Calculations on InAs (F-43m) with Mg on 6.25% of the In sites (1.1×10²¹ cm⁻³) (periodic array of neutral dopants, at the undoped r2SCAN+rVV10 lattice, no spin-orbit coupling) with LAK on r2SCAN geometries (remark: not checked against measurements) yield a number of free holes per dopant of 1.

Calculations on 3C-SiC (space group F-43m) doped with 1.5×10²¹ cm⁻³ B occupying 3.12% of the Si sites (neutral dopants arranged periodically, fixed undoped r2SCAN cell, without spin-orbit interaction) with HSE06 on r2SCAN geometries (remark: not checked against measurements) yield a number of free holes per dopant of 1 and a theoretical band gap of the undoped host of 2.223 eV.

Calculations on GaAs (F-43m) with Zn replacing 3.12% of the Ga atoms (6.9×10²⁰ cm⁻³) (neutral dopants arranged periodically, fixed undoped r2SCAN cell, without spin-orbit interaction) with TASK on r2SCAN geometries (remark: not checked against measurements) yield a number of free holes per dopant of 1.

With TASK on r2SCAN geometries, we obtain for bulk GaN (P63mc) in which zinc occupies 2.78% of the gallium positions (impurity density 1.2×10²¹ cm⁻³) (neutral dopants arranged periodically, fixed undoped r2SCAN cell, without spin-orbit interaction) (remark: not checked against measurements; one dopant per cell can't show mixed charge states) a number of free holes per dopant of 1.

Calculations on InAs (F-43m) with Mg replacing 3.12% of the In atoms (5.6×10²⁰ cm⁻³) (without spin-orbit coupling, r2SCAN+rVV10 cell size and shape kept as before doping, periodically spaced neutral dopants) with r²SCAN (remark: not checked against measurements) yield a number of free holes per dopant of 1.

With r²SCAN, we obtain for SiGe (F-43m) with B replacing 3.12% of the Si atoms (7.3×10²⁰ cm⁻³) (ordered alloy, periodically repeated neutral dopants, lattice constants fixed at the undoped r2SCAN values, no SOC) (remark: not checked against measurements) a number of free holes per dopant of 1.

Calculations on SiGe (F-43m) with In replacing 0.926% of the Si atoms (2.2×10²⁰ cm⁻³) (ordered alloy, periodically repeated neutral dopants, lattice constants fixed at the undoped r2SCAN values, no SOC) with r²SCAN (remark: not checked against measurements) yield a number of free holes per dopant of 1.

With TASK on r2SCAN geometries, we obtain for c-Ge (Fd-3m) at a substitutional Tl doping level of 6.8×10²⁰ cm⁻³ (atomic fraction 1.56%) (periodic charge-neutral doping, pristine r2SCAN lattice constants, SOC not included, using the L-valley conduction band edge) (remark: not checked against measurements) a number of free holes per dopant of 1.

With HSE06 on r2SCAN geometries, we obtain for Ge (Fd-3m) with Ga on 1.85% of the Ge sites (8.1×10²⁰ cm⁻³) (periodic array of neutral dopants, at the undoped r2SCAN lattice, no spin-orbit coupling, conduction band edge taken at L) (remark: not checked against measurements) a number of free holes per dopant of 1.

Calculations on 2H-WS2 (P63/mmc) with Ta on 4.17% of the W sites (7.7×10²⁰ cm⁻³) (bulk layered crystal, periodic array of neutral dopants, at the undoped r2SCAN+rVV10 lattice, no spin-orbit coupling) with r2SCAN on r2SCAN+rVV10 geometries (remark: not checked against measurements) yield a number of free holes per dopant of 1.

Calculations on W-site-doped 2H-WS₂ (P63/mmc) with an atomic ratio Ta/(W + Ta) of 2% (3.7×10²⁰ cm⁻³) (bulk layered material, ordered neutral dopants, lattice constants fixed at pristine r2SCAN+rVV10 values, SOC neglected) with TASK on r2SCAN+rVV10 geometries (remark: not checked against measurements) yield a number of free holes per dopant of 1.

Calculations on 2H-MoSe2 (P63/mmc) with Ta on 2% of the Mo sites (3.2×10²⁰ cm⁻³) (bulk layered crystal, periodic array of neutral dopants, at the undoped r2SCAN+rVV10 lattice, no spin-orbit coupling) with LAK on r2SCAN+rVV10 geometries (remark: not checked against measurements) yield a number of free holes per dopant of 1.

With HSE06 on r2SCAN+rVV10 geometries, we obtain for S-site-doped 2H-WS₂ (P63/mmc) with an atomic ratio P/(S + P) of 1.56% (5.7×10²⁰ cm⁻³) (bulk layered material, ordered neutral dopants, lattice constants fixed at pristine r2SCAN+rVV10 values, SOC neglected) (remark: not checked against measurements) a number of free holes per dopant of 1 and a theoretical band gap of the undoped host of 1.576 eV.

With r²SCAN, we obtain for SiGe (F-43m) with In replacing 1.56% of the Ge atoms (3.7×10²⁰ cm⁻³) (ordered alloy, periodically repeated neutral dopants, lattice constants fixed at the undoped r2SCAN values, no SOC) (remark: not checked against measurements) a number of free holes per dopant of 1.

Calculations on InAs (F-43m) with Mg replacing 3.7% of the In atoms (6.6×10²⁰ cm⁻³) (without spin-orbit coupling, r2SCAN+rVV10 cell size and shape kept as before doping, periodically spaced neutral dopants) with LAK on r2SCAN geometries (remark: not checked against measurements) yield a number of free holes per dopant of 1.

Calculations on InP (F-43m) with Mg replacing 1.56% of the In atoms (3.1×10²⁰ cm⁻³) (without spin-orbit coupling, r2SCAN+rVV10 cell size and shape kept as before doping, periodically spaced neutral dopants) with LAK on r2SCAN geometries (remark: not checked against measurements) yield a number of free holes per dopant of 1.

Calculations on InAs (F-43m) with C replacing 3.7% of the As atoms (6.6×10²⁰ cm⁻³) (without spin-orbit coupling, r2SCAN+rVV10 cell size and shape kept as before doping, periodically spaced neutral dopants) with HSE06 on r2SCAN geometries (remark: not checked against measurements) yield a number of free holes per dopant of 1 and a theoretical band gap of the undoped host of 0.399 eV.

With LAK on r2SCAN geometries, we obtain for SiGe (F-43m) with Al replacing 3.7% of the Si atoms (8.7×10²⁰ cm⁻³) (ordered alloy, periodically repeated neutral dopants, lattice constants fixed at the undoped r2SCAN values, no SOC) (remark: not checked against measurements) a number of free holes per dopant of 1.

Calculations on W-site-doped 2H-WS₂ (P63/mmc) with an atomic ratio V/(W + V) of 4.17% (7.7×10²⁰ cm⁻³) (bulk layered material, ordered neutral dopants, lattice constants fixed at pristine r2SCAN+rVV10 values, SOC neglected) with HSE06 on r2SCAN+rVV10 geometries (remark: not checked against measurements) yield a number of free holes per dopant of 1 and a theoretical band gap of the undoped host of 1.576 eV.

Calculations on SiGe (F-43m) with B on 3.7% of the Ge sites (8.7×10²⁰ cm⁻³) (ordered alloy, periodic array of neutral dopants, at the undoped r2SCAN lattice, no spin-orbit coupling) with TASK on r2SCAN geometries (remark: not checked against measurements) yield a number of free holes per dopant of 1.

With r²SCAN, we obtain for Si3Ge (P-4m2) with B on 1.56% of the Ge sites (1.9×10²⁰ cm⁻³) (ordered alloy, periodic array of neutral dopants, at the undoped r2SCAN lattice, no spin-orbit coupling) (remark: not checked against measurements) a number of free holes per dopant of 1.

With TASK on r2SCAN+rVV10 geometries, we obtain for 2H-WS2 (P63/mmc) with P on 6.25% of the S sites (2.3×10²¹ cm⁻³) (bulk layered crystal, periodic array of neutral dopants, at the undoped r2SCAN+rVV10 lattice, no spin-orbit coupling) (remark: not checked against measurements) a number of free holes per dopant of 1.

With LAK on r2SCAN geometries, we obtain for c-Si (Fd-3m) at a substitutional Tl doping level of 7.7×10²⁰ cm⁻³ (atomic fraction 1.56%) (neutral dopants arranged periodically, fixed undoped r2SCAN cell, without spin-orbit interaction) (remark: not checked against measurements) a number of free holes per dopant of 1.

With r2SCAN on r2SCAN+rVV10 geometries, we obtain for Se-site-doped 2H-WSe₂ (P63/mmc) with an atomic ratio As/(Se + As) of 1% (3.2×10²⁰ cm⁻³) (bulk layered material, ordered neutral dopants, lattice constants fixed at pristine r2SCAN+rVV10 values, SOC neglected) (remark: not checked against measurements) a number of free holes per dopant of 1.

Calculations on niobium-doped 2H-WS₂ (P63/mmc) at a doping concentration of 2.3×10²¹ cm⁻³ (12.5% of W sites) (bulk layered material, ordered neutral dopants, lattice constants fixed at pristine r2SCAN+rVV10 values, SOC neglected) with TASK on r2SCAN+rVV10 geometries (remark: not checked against measurements) yield a number of free holes per dopant of 1.

Calculations on GaAs (F-43m) with 6.25% of the Ga atoms replaced by Cd (1.4×10²¹ cm⁻³) (neutral dopants arranged periodically, fixed undoped r2SCAN cell, without spin-orbit interaction) with TASK on r2SCAN geometries (remark: not checked against measurements) yield a number of free holes per dopant of 1.

With HSE06 on r2SCAN geometries, we obtain for GaN in the P63mc structure containing 9.2×10²⁰ magnesium impurities per cubic centimeter on 2.08% of the gallium lattice positions (neutral dopants arranged periodically, fixed undoped r2SCAN cell, without spin-orbit interaction) (remark: not checked against measurements) a number of free holes per dopant of 1 and a theoretical band gap of the undoped host of 3.197 eV.

With r²SCAN, we obtain for SiGe (F-43m) with Al replacing 3.12% of the Ge atoms (7.3×10²⁰ cm⁻³) (ordered alloy, periodically repeated neutral dopants, lattice constants fixed at the undoped r2SCAN values, no SOC) (remark: not checked against measurements) a number of free holes per dopant of 1.

With LAK on r2SCAN+rVV10 geometries, we obtain for tantalum-doped 2H-MoTe₂ (P63/mmc) at a doping concentration of 1.6×10²¹ cm⁻³ (12.5% of Mo sites) (bulk layered material, ordered neutral dopants, lattice constants fixed at pristine r2SCAN+rVV10 values, SOC neglected) (remark: not checked against measurements) a number of free holes per dopant of 1.

Calculations on Ga-doped Si₃Ge (P-4m2, 6.25% of Ge sites substituted, 7.5×10²⁰ cm⁻³) (ordered alloy, periodically repeated neutral dopants, lattice constants fixed at the undoped r2SCAN values, no SOC) with TASK on r2SCAN geometries (remark: not checked against measurements) yield a number of free holes per dopant of 1.

With TASK on r2SCAN+rVV10 geometries, we obtain for 2H-WS2 (P63/mmc) with As on 6.25% of the S sites (2.3×10²¹ cm⁻³) (bulk layered crystal, periodic array of neutral dopants, at the undoped r2SCAN+rVV10 lattice, no spin-orbit coupling) (remark: not checked against measurements) a number of free holes per dopant of 1.

With r²SCAN, we obtain for GaAs (F-43m) with Zn replacing 3.7% of the Ga atoms (8.1×10²⁰ cm⁻³) (neutral dopants arranged periodically, fixed undoped r2SCAN cell, without spin-orbit interaction) (remark: not checked against measurements) a number of free holes per dopant of 1.